DFT results

CsCrVO<sub>3</sub>F<sub>3</sub> (space group Pnma, #62)
functional: r2SCAN+U
bulk modulus B<sub>0</sub>: 81 GPa

Rb<sub>3</sub>LiAg<sub>2</sub>Si<sub>3</sub>Te<sub>9</sub> (space group P2<sub>1</sub>3, #198)
functional: r2SCAN+rVV10
formation enthalpy: -0.46 eV/atom